First-principles data

AlN(10-10), with one NH2 on each top Al and one H on each top N, band of the N-H stretch of NH bonded to Al and Mo (one mode per cell) at the reacting site after the step N-H* + MoO2Cl2 → N-MoO2Cl* + HCl, 0.9 nm² cell by PBEsol (remark: the product may have lower forms) -> average bond length for the stretching mode 1.034 Å
titanium adatom on molybdenum (110) by r2SCAN+rVV10 -> nearest-neighbor Mo distance at the saddle point of the minimum-barrier hop 2.47 Å, vertical distance above the clean surface's outermost atom at the saddle of the minimum-barrier hop 1.98 Å, net Bader charge at the saddle point of the lowest-energy hopping path 0.77 e, abs(ms) of the adatom from Hirshfeld partitioning, saddle point of the lowest-barrier hop 1.19 μB
wurtzite Al0.75Sc0.25N with Ga on 16.7% of the cation sites, stress-free, one quasi-random Al28Sc12Ga8N48 cell by r2SCAN (remark: the same calculation in r2SCAN+rVV10 missed its lab check) -> ε∞ (E ⊥ c) 4.96, ε∞ (E ∥ c) 5.16
an O vacancy near the interface of amorphous Al2O3 on amorphous In3GaZn2O8, 0.4 Å into the amorphous Al2O3 from interface 2, total charge +2, reaction: H in the O vacancy + H on a nearby anion → the vacancy + H2 by r2SCAN + harmonic transition-state theory (remark: one path at one site in one model; only H's modes are counted; no tunnelling; not checked against measurements) -> H/D KIE for the forward step at 125 °C 3.7, H/D KIE for the forward step at 400 °C 2.3, hydrogen/deuterium rate ratio of the back reaction at 125 °C 2.1, hydrogen/deuterium rate ratio of the back reaction at 400 °C 1.9
short-circuited CoSi2(001)/Hf0.5Zr0.5O2(001)/CoSi2(001) capacitor with a ferroelectric Pca2_1 film and Si-terminated electrodes, 8 cation planes thick, ordered alloy, fluorite-type CoSi2 strained to fit the film, abrupt single-domain model, polarization counted from cubic fluorite, with 1 O removed for each outermost cation at its top interface, polarized away from the top interface by RPBE on r2SCAN+rVV10 geometries (remark: not checked against measurements; the electrode is strained by up to 5.1%) -> electric field across the film thickness (negative when opposing the polarisation) 0.0 MV/cm
Al(N(CH3)2)Cl2(ads) on RuAl(100) with outermost Al layer by RPBE//rev-vdW-DF2 (remark: the same calculation in rev-vdW-DF2 missed its lab check) -> adsorption energy E_ads (negative = bound) -1.67 eV, energy of formation from Al(s), CH4(g), NH3(g), HCl(g) and H2(g) -1.65 eV
the reaction Ni(CH2CHCH2)(Cp)* → Ni(CH2CHCH)(Cp)* + H* on Ni/Si-terminated NiSi(111) by rev-vdW-DF2 -> dTS(C-H), breaking bond 1.66 Å, magnitude of the TS imaginary frequency with the slab atoms held fixed 814 cm^-1, q_ads(TS), net Bader charge -0.93 e, zero-point energy contribution to the forward activation barrier -0.17 eV
reaction Ti(CH3CH(CH3)O)4(NH)* → Ti(CH3CH(CH3)O)3(NH)* + CH3CH(CH3)O* on N/Ti-terminated TiN(100) by optB88-vdW//rev-vdW-DF2 (remark: this method puts whole depositions too far uphill) -> reaction energy at infinite separation of the adsorbed species 0.06 eV
carbon-doped Hf0.5Zr0.5O2, monoclinic P21/c polymorph, 6.25% cation-site doping, fully relaxed Hf15Zr15C2O64 supercell, one special quasi-random structure by HSE06 (remark: not checked against measurements) -> ⟨ε∞⟩ 4.24
SiC (P63mc), 4H polytype, in compression along [10-10], other stresses relaxed by r2SCAN -> compressive Cauchy stress at a compressive strain of 19% 77.1 GPa, compressive Cauchy stress at a compressive strain of 20% 72.7 GPa
the gas-phase dissociative electron attachment e⁻ + MoOCl(OH) → MoOCl⁻ + OH by CCSD(T)//ωB97X-D3(BJ) (remark: not checked against measurements; some of this molecule's thresholds have a large triples correction; a ground state's spin is unsure) -> minimum energy thermochemically required for the reaction at 0 K 3.04 eV
CsCl-type RuSi(110) slab with one C-for-Si substitution 4.2 Å below its Ru/Si-terminated surface, C shifts off the site during geometry optimization by rev-vdW-DF2 (remark: this method missed its lab check on pure metals) -> formation energy of substitutional C at the Si site with respect to CH4(g) − 2 H2(g) and Si(s) 4.01 eV
a-InGaZnO4, Zn atom (bonded to 4 O; 3.80 Å from the defect) at interstitial H (charge +1; as a hydroxyl; nearest metals Zn at 2.2 Å, Ga at 2.3 Å, In at 2.4 Å, In at 2.6 Å and Zn at 2.7 Å) by r2SCAN (remark: not checked against measurements; a learned potential made the glass; without the cell's charged background, about 0.2 eV higher per unit of positive charge; with the core hole its sign may differ) -> ΔEB(Zn 1s, initial state) with respect to the pristine-film Zn average 0.14 eV, initial-state ΔBE(Zn 1s) vs. the same atom without the defect 0.06 eV
the reaction Al(C2H5)2(acac)* → Al(C2H5)2* + acac* on Al/Ir-terminated IrAl(110), acac: acetylacetonate by harmonic transition-state theory on RPBE//rev-vdW-DF2 (remark: a bond is so stretched that an adsorbate may be little more than its pieces; the barrier may be far too high, as the path may not begin at the reactant's lowest pose; the reactant is unbound in this method, so this means little) -> lg(k_fwd/s⁻¹) at 200 °C 10.8, lg(k_fwd/s⁻¹) at 300 °C 11.5, lg(k_fwd/s⁻¹) at 400 °C 12.0
gas-phase ion-pair dissociation e⁻ + RuH(CO)2 → Ru(CO)2⁺ + H⁻ + e⁻ by ωB97M-V//ωB97X-D3(BJ) (remark: not checked against measurements) -> minimum energy thermochemically required for the reaction at 0 K 9.26 eV
F_O in amorphous In-Ga oxide (In:Ga = 3:1), O site with Ga–O = 1.91 Å and In–O = 2.20, 2.21, 2.33 Å before defect formation by HISS (remark: a learned potential made the glass; not checked against measurements; one site in one model) -> trap depth Ec − Et (1+/1−) -0.44 eV
β-Si3N4(0001) with 6.0 OH and 6.0 NH per nm², MoO2Cl2 adsorbed on a full inhibitor layer of bis(dimethylamino)dimethylsilane (bound by SiMe2(NMe2)2 + H* → SiC4H12N* + C2H7N; 2.0 per nm²), 1.50 nm² cell by r2SCAN+rVV10 (remark: not checked against measurements; the slab has a lower form) -> adsorption energy for molecular (undissociated) adsorption, negative if favourable -0.66 eV
gas-phase dissociative ionization e⁻ + SiF3(OMe) → SiF3⁺ + OCH3 + 2 e⁻ by B2GP-PLYP-D3(BJ)//ωB97X-D3(BJ) (remark: not checked against measurements) -> minimum energy thermochemically required for the reaction at 0 K 14.48 eV
ε-hafnium dihydride, r2SCAN-relaxed structure by HSE06 -> Sharvin conductance per unit area through the (001) plane 0.407 ×10¹⁵ S/m², Sharvin conductance per unit area through the (100) plane 0.403 ×10¹⁵ S/m², Sharvin conductance per unit area through the (110) plane 0.385 ×10¹⁵ S/m², Sharvin conductance per unit area through the (101) plane 0.405 ×10¹⁵ S/m², Sharvin conductance per unit area through the (111) plane 0.399 ×10¹⁵ S/m²
reaction AlH(CH3)2* → Al(CH3)2* + H* on Al-terminated θ-CuAl2(001) precovered with 2.2 acac per nm², 1.83 nm² cell, acac: acetylacetonate by optB88-vdW//rev-vdW-DF2 (remark: the same calculation in rev-vdW-DF2 missed its lab check on clean surfaces' barriers; the layer has a lower arrangement that the search missed; the surface itself rearranges; counts from the reactant's rearranged layer; the clean surface's cell may differ in width) -> ΔETS relative to the clean surface (gas-phase reference for both) 0.21 eV
aluminum phosphide (AlP) (F-43m, no. 216), APB on (112), rigidly shifted along the boundary plane from the ideal structure, averaged over two inequivalent boundaries by HSE06 on r2SCAN geometries (remark: not checked against measurements; the cell has little or no gap; the two boundaries charge each other, so it depends on their spacing) -> fault energy per unit area 1471 mJ/m²
an O vacancy near the interface of amorphous ZrO2 on amorphous Al2O3, 2.0 Å into the amorphous Al2O3 from interface 2, at a site bonded to 3 Al + 1 Zr by HSE06 (remark: one site in one model) -> total spin magnetisation in charge state 0 0.00 μB, shortest Al···Al separation across the vacancy, charge state 0 2.48 Å
gas-phase EI fragmentation SiHF2 + e⁻ → [SiF2]⁺ + H + 2e⁻ by CCSD(T)//ωB97X-D3(BJ) (remark: not checked against measurements) -> minimum energy thermochemically required for the reaction at 0 K 12.50 eV
otherwise clean Si(001)-2×1, strained by −3.0% in its plane, reaction SiH2* → SiH* + H* (decomposition of an adsorbed fragment; the group's H moves to a surface Si atom that is two bonds from its site) bridging the two atoms of one dimer (Si and Si), 2.22 nm² cell by r2SCAN+rVV10 (remark: not checked against measurements) -> E_rxn to the product, at the best site located 0.05 eV
non-plasma ALD of ruthenium on (0001)-oriented ruthenium with (CH3)3CNH2 dosed after each Ru(C6H6)(tmm) pulse, doses: 10 Pa for 2 s then 100 Pa for 10 s, with 5 s purges, tmm: trimethylenemethane by a mean-field microkinetic model on RPBE//rev-vdW-DF2 (worse than guessing on published processes) (remark: this model missed its lab check; the model has no sink for the precursor's carbon, so any that stays limits growth; no growth of Ru, with solid C favoured; that may be false, as this functional puts deposition too far uphill) -> net growth per cycle (GPC) of Ru at 300 °C 0.00 atoms/nm², net growth per cycle (GPC) of Ru at 400 °C 0.00 atoms/nm²
etch reaction in which H3PO4 in water breaks the Zn-O bond of Zn(OH)(H2O)2-OIn(OH)2(H2O) (a cluster mimicking IGZO, ITO or another oxide of In, Ga, Zn or Sn), 1 M etchant, 3 extra explicit solvent waters, competing path to the lowest found, bond from metal to incoming group forms first by r2SCAN-D4/SMD//B3LYP-D4 (remark: this method missed its lab check; the metal has fewer neighbors than in many solids, so may react far more easily than its film; the metal may hold too few waters; ωB97M-V's barriers on metals are below measured ones; forms with a further bridge, which can be much lower, were left out) -> activation free energy at 25 °C (largest rise from the reactants or any earlier minimum) 32.1 kJ mol⁻¹
layered hexagonal GaN alloyed with Y (8.33% of the cation sublattice), flat layers imposed, lattice-matched in plane to wurtzite (0001), biaxially strained by +2%, one SQS supercell (Ga44Y4N48) by HSE06 on r2SCAN+rVV10 geometries (remark: not checked against measurements) -> energy relative to the wurtzite film 421.5 meV per formula unit
Na2Si2O5 (amorphous), reaction Na-O + H2O → Na-OH + H-O of one molecule with one Na-O bond, attack at Na in 5-fold O coordination, breaking a typical 2.33 Å bond to O, which has 1 Si and 3 Na nearest neighbors and bond angles of 94°, 101° and 113° with that bond by transition-state theory on r2SCAN+rVV10 (remark: not checked against measurements; a learned potential made the glass; other bonds change too; the search is unsure in glasses with a metal; the attacked bond doesn't fully break; no tunnelling or back reaction) -> log₁₀ k (k in s⁻¹, from the reactant complex, 400 °C) 2.9, log10 per-bond rate (s⁻¹, equilibrated with 1 bar of gas, 400 °C) 0.4, log₁₀ k (k in s⁻¹, from the reactant complex, 900 °C) 7.5, log10 per-bond rate (s⁻¹, equilibrated with 1 bar of gas, 900 °C) 2.4
gas-phase reaction SeHMe → SeMe + H by ωB97M(2)//PBE0-D3(BJ) -> bond dissociation energy at 298 K (as an enthalpy) 315.5 kJ mol⁻¹
SiCl2* → SiCl* + Cl* on the Si-terminated tetragonal MoSi2(112) surface by RPBE//rev-vdW-DF2 (remark: not checked against measurements; the surface itself rearranges) -> reaction energy at infinite separation of the adsorbed species -0.37 eV
CaAg2Ge2 (I4/mmm, no. 139), r2SCAN-relaxed structure by HSE06 -> Sharvin conductance per unit area through the (001) plane 0.552 ×10¹⁵ S/m², Sharvin conductance per unit area through the (100) plane 0.421 ×10¹⁵ S/m², Sharvin conductance per unit area through the (110) plane 0.442 ×10¹⁵ S/m², Sharvin conductance per unit area through the (101) plane 0.450 ×10¹⁵ S/m², Sharvin conductance per unit area through the (111) plane 0.446 ×10¹⁵ S/m²
Sc-doped wurtzite AlN with Sc on 50% of cation sites, filling adjacent (0001) planes one after another, Al24Sc24N48 supercell, zero stress, monodomain by HSE06 -> e33 1.73 C/m², e31 -0.54 C/m², e15 -0.31 C/m², e31,eff of a substrate-clamped thin film -1.54 C/m²